{"compound": "InGaZnO4 (amorphous, low density, 5.53 g/cm³)", "system": "O atom (bonded to 1 Ga and 3 Zn at 1.84 to 2.21 Å), defect-free quenched configuration #5", "method": "HSE06 on r2SCAN geometries", "remark": "such values missed their lab check; a learned potential made the glass", "¹⁷O quadrupolar coupling constant C_Q [MHz]": -4.63}
{"compound": "alpha-Al2O3", "space_group": "R-3c", "system": "Mg on Al's site, charge +1, spin 1, about C1 symmetry, nucleus: Mg with 6 O at 1.94 to 2.36 Å, part of the defect, 2.36 Å from the atom with the most spin", "method": "DD-PBE0 on HSE06 geometries", "e²qQ/h for ²⁵Mg [MHz]": 11.7, "Voronoi atomic spin population ρ [electrons]": 0.006}
{"compound": "methylated a-SiO2 representing SiOCH, with surface densities of 2.8 nm⁻² for Si-CH3 and 1.4 nm⁻² for OH", "system": "tetrakis(dimethylamido)hafnium adsorbed on a full inhibitor layer of bis(dimethylamino)dimethylsilane (bound by SiMe2(NMe2)2 + H* → SiC4H12N* + C2H7N; 0.7 per nm²), 1.45 nm² supercell, gas pressure 10 Pa", "method": "transition-state theory on HSE06-D3(BJ)//r2SCAN+rVV10", "remark": "not checked against measurements; one patch of a glass that a learned potential made; the slab may have a lower form; with estimated vibrations", "log10(θ) at adsorption-desorption equilibrium for the intact molecule, 250 °C, reactions ignored": -7.1}
{"compound": "hydroxylated m-HfO2(-111), OH_t = 2.3 nm⁻² and OH_br = 2.3 nm⁻² (t = terminal, br = bridging)", "system": "reaction O-Hf(NEtMe)3* → O-Hf(NEtMe)(NMeCHMe)* + HNEtMe (hydrogen transfer between ligands; following O-H* + Hf(NEtMe)4 → O-Hf(NEtMe)3* + HNEtMe; the grafted Hf is bonded to two O of the surface), in-plane supercell area 1.31 nm²", "method": "transition-state theory on ωB97M-V//r2SCAN+rVV10", "remark": "not checked against measurements; the products lie above the transition state", "lg(k/s⁻¹), path start → TS, at 100 °C": -9.4, "lg(k/s⁻¹), path start → TS, at 200 °C": -4.6, "lg(k/s⁻¹), path start → TS, at 300 °C": -1.5, "lg(k/s⁻¹), path start → TS, at 400 °C": 0.7}
{"compound": "conversion of surface-bound Al(CH3)3F and RuOF3 into surface-bound Al(CH3)2F and RuO(CH3)F3 on Ru(0001)", "method": "harmonic transition-state theory on rev-vdW-DF2", "remark": "this method missed its lab check on barriers; a bond is so stretched that an adsorbate may be little more than its pieces; a pose with a barely broken bond is lower; the barrier may be far too high, as the path may not begin at the reactant's lowest pose; the path may not begin at the reactant's pose; only an estimate, as no saddle converged; a reactant or product has no intact minimum", "log10 of the forward rate constant in s⁻¹ at 200 °C, per site at unit coverages": -9.2, "log10 of the forward rate constant in s⁻¹ at 300 °C, per site at unit coverages": -5.1, "log10 of the forward rate constant in s⁻¹ at 400 °C, per site at unit coverages": -2.2}
{"compound": "Si(111), with one H on each top Si atom", "system": "etch step (*Si)3SiF + HF(g) → (*Si)2SiF2 + *SiH (HF breaking the Si-Si back bond), 1.15 nm² cell", "method": "transition-state theory on r2SCAN+rVV10", "remark": "this method missed its lab check on barriers", "log10 of the reaction rate per free site (s⁻¹) from the gas at 1 Torr and 25 °C": -20.3, "log10 of the reaction rate per free site (s⁻¹) from the gas at 1 Torr and 250 °C": -10.3, "log10 of the reaction rate per free site (s⁻¹) from the gas at 1 Torr and 600 °C": -4.9, "log10 of the surface reaction rate constant in s⁻¹ at 25 °C, from the adsorbed state": -15.4, "log10 of the surface reaction rate constant in s⁻¹ at 250 °C, from the adsorbed state": -3.7}
{"compound": "molybdenum", "system": "V_Mo–Cr_Mo complex, in the lowest-energy configuration along its migration path", "method": "DFT-r2SCAN", "remark": "a rival form or path lies close; the same calculation in PBEsol missed its lab check", "relaxation volume [Å^3]": -9.6}